We ran r²SCAN on BeCd3TeSe3 [R3m] and found that its ΔHf is -0.7 eV per atom. When Zn2Ca3Ba [P4mm] is calculated with HSE06, the ΔHf is -0.1 eV per atom. We ran r²SCAN on LiTiRhGe [F-43m] and found that its ΔHf is -0.8 eV per atom. When Hg2Zn2SeTe3 [P3m1] is calculated with PBEsol, the ΔHf is -0.3 eV per atom. When AuZnBa4 [P4/mmm] is calculated with vdW-DF3-opt1, the ΔHf is -0.3 eV per atom. When IrNaS2 [R-3m] is calculated with MACE-MPA-0 (machine-learned potential), the ΔHf is -0.5 eV per atom. We ran r2SCAN+rVV10 on ZrHf3N4 [Cmmm] and found that its ΔHf is -2.1 eV per atom. We ran rev-vdW-DF2 on Ga6P5Sb [P3m1] (remark: doubtful: it includes the strain energy of another functional's geometry) and found that its ΔHf is -0.3 eV per atom.